Compound; Case; Method; Remark; Result
wurtzite AlN with In on 8.33% of the cation sites and La on 8.33% of the cation sites; stress-free, one quasi-random Al40In4La4N48 cell, single domain; r2SCAN; not checked against measurements; "stiffness coefficient C11 322 GPa; stiffness coefficient C12 132 GPa; stiffness coefficient C13 104 GPa; stiffness coefficient C33 323 GPa; stiffness coefficient C44 89 GPa"
hexagonal wurtzite GaN with a cation-site Mg fraction of 4.17% and an anion-site O fraction of 4.17%; single-domain, fully relaxed Ga46Mg2N46O2 supercell, one special quasi-random structure; PBEsol; not checked against measurements; "stiffness coefficient C11 332 GPa; stiffness coefficient C12 126 GPa; stiffness coefficient C13 93 GPa; stiffness coefficient C33 362 GPa; stiffness coefficient C44 87 GPa"
Cd-substituted wurtzite ZnO (50% cation-site substitution); single-domain, fully relaxed Zn24Cd24O48 supercell, one special quasi-random structure; r²SCAN+rVV10; "not checked against measurements; the gap is narrow, which makes responses unsure"; "stiffness coefficient C11 164 GPa; stiffness coefficient C12 118 GPa; stiffness coefficient C13 106 GPa; stiffness coefficient C33 146 GPa; stiffness coefficient C44 24 GPa"
polar orthorhombic (Pca21) ZrO2 with S on 6.25% of the anion sites; stress-free Zr32O60S4 cell, monodomain, 1 = long axis, 3 = polarization direction with fluorite as the nonpolar reference; LDA; not checked against measurements; "stiffness coefficient C11 356 GPa; stiffness coefficient C22 323 GPa; stiffness coefficient C33 316 GPa; stiffness coefficient C23 127 GPa; stiffness coefficient C13 118 GPa; stiffness coefficient C12 188 GPa"
polar o-ZrO2 with 6.25% of the cations replaced by Sc and 1.56% of the O sites left vacant as compensation; coherently strained (111) film, +1% biaxial, disorder represented by one Zr30Sc2O63 quasirandom cell, single ferroelectric domain, 1-axis long, 3-axis parallel to the fluorite-referenced polarization; LDA; not checked against measurements; "stiffness coefficient C11 364 GPa; stiffness coefficient C22 381 GPa; stiffness coefficient C33 380 GPa; stiffness coefficient C23 130 GPa; stiffness coefficient C13 117 GPa; stiffness coefficient C12 149 GPa"
Y-substituted wurtzite GaN (4.17% cation-site substitution); single-domain, fully relaxed Ga46Y2N48 supercell, one special quasi-random structure; PBEsol; not checked against measurements; "stiffness coefficient C11 323 GPa; stiffness coefficient C12 127 GPa; stiffness coefficient C13 99 GPa; stiffness coefficient C33 347 GPa; stiffness coefficient C44 85 GPa"
wurtzite AlN with Ca on 16.7% of the cation sites and Si on 16.7% of the cation sites; (0001) film at -1% biaxial strain, one quasi-random Al32Ca8Si8N48 cell, single domain; LDA; not checked against measurements; "stiffness coefficient C11 320 GPa; stiffness coefficient C12 143 GPa; stiffness coefficient C13 110 GPa; stiffness coefficient C33 310 GPa; stiffness coefficient C44 85 GPa"
polar orthorhombic (Pca21) ZrO2 with Lu on 6.25% of the cation sites and compensating vacancies on 1.56% of the O sites; (111) film at 0% biaxial strain, one quasi-random Zr30Lu2O63 cell, single domain, axis 1 the long one and 3 along the polarization as counted from fluorite; LDA; not checked against measurements; "stiffness coefficient C11 384 GPa; stiffness coefficient C22 384 GPa; stiffness coefficient C33 377 GPa; stiffness coefficient C23 135 GPa; stiffness coefficient C13 131 GPa; stiffness coefficient C12 165 GPa"
layer-ordered wurtzite AlN with Y on 25% of cation sites, all in every second (0001) cation layer; fully relaxed Al36Y12N48 supercell, single-domain; HSE06; not checked against measurements; "stiffness coefficient C11 281 GPa; stiffness coefficient C12 123 GPa; stiffness coefficient C13 117 GPa; stiffness coefficient C33 273 GPa; stiffness coefficient C44 68 GPa"
HfO2:(Al,Ta) in the polar Pca2₁ phase, on 6.25% and 6.25% of cation sites respectively; coherently strained (001) film, -2% biaxial, disorder represented by one Hf28Al2Ta2O64 quasirandom cell, single ferroelectric domain, 1-axis long, 3-axis parallel to the fluorite-referenced polarization; r2SCAN; not checked against measurements; "stiffness coefficient C11 438 GPa; stiffness coefficient C22 416 GPa; stiffness coefficient C33 427 GPa; stiffness coefficient C23 153 GPa; stiffness coefficient C13 127 GPa; stiffness coefficient C12 184 GPa"
wurtzite Al0.75Sc0.25N with B on 4.17% of the cation sites; stress-free, one quasi-random Al34Sc12B2N48 cell, single domain; LDA; not checked against measurements; "stiffness coefficient C11 330 GPa; stiffness coefficient C12 159 GPa; stiffness coefficient C13 139 GPa; stiffness coefficient C33 232 GPa; stiffness coefficient C44 105 GPa"
polar Pca2₁ phase of Hf0.5Zr0.5O2 with 3.12 cat.% Te; zero external stress, one Zr16Hf15TeO64 SQS supercell, one domain, index 1 for the long axis and 3 for the polar axis, pointing along P relative to fluorite; r²SCAN+rVV10; not checked against measurements; "stiffness coefficient C11 384 GPa; stiffness coefficient C22 391 GPa; stiffness coefficient C33 380 GPa; stiffness coefficient C23 128 GPa; stiffness coefficient C13 115 GPa; stiffness coefficient C12 152 GPa"
wurtzite AlN with Zn on 37.5% of the cation sites and Mo on 12.5% of the cation sites; stress-free, one quasi-random Al24Zn18Mo6N48 cell, single domain; HSE06; "not checked against measurements; the gap is narrow, which makes responses unsure; only r2SCAN+rVV10 found the lowest electronic state; an electronic state is unsure"; "stiffness coefficient C11 274 GPa; stiffness coefficient C12 115 GPa; stiffness coefficient C13 88 GPa; stiffness coefficient C33 219 GPa; stiffness coefficient C44 75 GPa"
polar orthorhombic (Pca21) HfO2 with Co on 3.12% of the cation sites and compensating vacancies on 1.56% of the O sites; stress-free, one quasi-random Hf31CoO63 cell, single domain, axis 1 the long one and 3 along the polarization as counted from fluorite; LDA; "not checked against measurements; the gap is narrow, which makes responses unsure"; "stiffness coefficient C11 403 GPa; stiffness coefficient C22 397 GPa; stiffness coefficient C33 394 GPa; stiffness coefficient C23 134 GPa; stiffness coefficient C13 130 GPa; stiffness coefficient C12 160 GPa"
Mg/Hf co-substituted wurtzite AlN with cation-site fractions of 4.17% Mg and 4.17% Hf; single-domain, fully relaxed Al44Mg2Hf2N48 supercell, one special quasi-random structure; PBEsol; not checked against measurements; "stiffness coefficient C11 354 GPa; stiffness coefficient C12 137 GPa; stiffness coefficient C13 113 GPa; stiffness coefficient C33 314 GPa; stiffness coefficient C44 105 GPa"
polar o-Hf0.5Zr0.5O2 with 9.38% of the cations replaced by Be and 4.69% of the O sites left vacant as compensation; zero external stress, one Zr15Hf14Be3O61 SQS supercell, one domain, index 1 for the long axis and 3 for the polar axis, pointing along P relative to fluorite; r²SCAN+rVV10; not checked against measurements; "stiffness coefficient C11 338 GPa; stiffness coefficient C22 335 GPa; stiffness coefficient C33 346 GPa; stiffness coefficient C23 121 GPa; stiffness coefficient C13 118 GPa; stiffness coefficient C12 138 GPa"
polar orthorhombic (Pca21) Hf0.5Zr0.5O2 with Zn on 3.12% of the cation sites and compensating vacancies on 1.56% of the O sites; (111) film at -2% biaxial strain, one quasi-random Zr16Hf15ZnO63 cell, single domain, axis 1 the long one and 3 along the polarization as counted from fluorite; r²SCAN+rVV10; not checked against measurements; "stiffness coefficient C11 414 GPa; stiffness coefficient C22 400 GPa; stiffness coefficient C33 386 GPa; stiffness coefficient C23 135 GPa; stiffness coefficient C13 133 GPa; stiffness coefficient C12 170 GPa"
Ga/Y co-substituted wurtzite AlN with cation-site fractions of 8.33% Ga and 8.33% Y; single-domain, fully relaxed Al40Ga4Y4N48 supercell, one special quasi-random structure; r2SCAN; not checked against measurements; "stiffness coefficient C11 351 GPa; stiffness coefficient C12 137 GPa; stiffness coefficient C13 111 GPa; stiffness coefficient C33 334 GPa; stiffness coefficient C44 103 GPa"
w-AlN with 18.8% Si and 6.25% compensating vacancies on the cation sublattice; single-domain, fully relaxed Al36Si9N48 supercell, one special quasi-random structure; r2SCAN; not checked against measurements; "stiffness coefficient C11 380 GPa; stiffness coefficient C12 126 GPa; stiffness coefficient C13 97 GPa; stiffness coefficient C33 352 GPa; stiffness coefficient C44 115 GPa"
polar orthorhombic (Pca21) Hf0.5Zr0.5O2 with Ba on 6.25% of the cation sites and compensating vacancies on 3.12% of the O sites; (111) film at -2% biaxial strain, one quasi-random Hf15Zr15Ba2O62 cell, single domain, axis 1 the long one and 3 along the polarization as counted from fluorite; PBEsol; not checked against measurements; "stiffness coefficient C11 366 GPa; stiffness coefficient C22 303 GPa; stiffness coefficient C33 304 GPa; stiffness coefficient C23 87 GPa; stiffness coefficient C13 112 GPa; stiffness coefficient C12 140 GPa"
Be/Sn co-substituted wurtzite GaN with cation-site fractions of 16.7% Be and 16.7% Sn; single-domain, fully relaxed Ga32Be8Sn8N48 supercell, one special quasi-random structure; r²SCAN+rVV10; not checked against measurements; "stiffness coefficient C11 336 GPa; stiffness coefficient C12 125 GPa; stiffness coefficient C13 96 GPa; stiffness coefficient C33 359 GPa; stiffness coefficient C44 91 GPa"
Pca2_1 Hf0.5Zr0.5O2:(La,Ti) with 6.25% La and 3.12% Ti on the cation sublattice and 1.56% charge-compensating V_O on the O sublattice; zero external stress, one Zr15Hf14La2TiO63 SQS supercell, one domain, index 1 for the long axis and 3 for the polar axis, pointing along P relative to fluorite; HSE06; not checked against measurements; "stiffness coefficient C11 276 GPa; stiffness coefficient C22 367 GPa; stiffness coefficient C33 362 GPa; stiffness coefficient C23 114 GPa; stiffness coefficient C13 77 GPa; stiffness coefficient C12 103 GPa"
polar o-HfO2 with 6.25% of the cations replaced by In and 1.56% of the O sites left vacant as compensation; coherently strained (001) film, +2% biaxial, disorder represented by one Hf30In2O63 quasirandom cell, single ferroelectric domain, 1-axis long, 3-axis parallel to the fluorite-referenced polarization; PBEsol; not checked against measurements; "stiffness coefficient C11 259 GPa; stiffness coefficient C22 356 GPa; stiffness coefficient C33 351 GPa; stiffness coefficient C23 111 GPa; stiffness coefficient C13 80 GPa; stiffness coefficient C12 85 GPa"
polar o-Hf0.5Zr0.5O2 with 6.25% of the cations replaced by Sc and 1.56% of the O sites left vacant as compensation; coherently strained (111) film, +1% biaxial, disorder represented by one Hf15Zr15Sc2O63 quasirandom cell, single ferroelectric domain, 1-axis long, 3-axis parallel to the fluorite-referenced polarization; r2SCAN; not checked against measurements; "stiffness coefficient C11 327 GPa; stiffness coefficient C22 383 GPa; stiffness coefficient C33 387 GPa; stiffness coefficient C23 122 GPa; stiffness coefficient C13 92 GPa; stiffness coefficient C12 123 GPa"